Computed values

α-cristobalite SiO$_2$(101) surface with 4.9 single silanol groups per nm², band of the Si-O stretch of OH bonded to Si (mixed with the motion of the slab's own bonds; bend of OH bonded to Si; 7 modes per cell) at the reacting site before the step Hf-O-H* + ZrCl4 → Hf-O-ZrCl3* + HCl (earlier: HfCl4 binds at O-H and loses Cl as HCl, then H2O replaces the grafted group's Cl with OH, releasing HCl (three times)), slab model with a cell area of 1.6 nm²; r2SCAN+rVV10 (remark: such values missed their lab check in r2SCAN+rVV10); harmonic wavenumber (intensity-weighted mean) 937 cm-1; harmonic wavenumber with D in place of H 926 cm-1